First-principles data

cesium cadmium bromide (Cs3CdBr5) (I4/mcm) was studied in r2SCAN, where its electron effective mass equals 0.49 electron masses.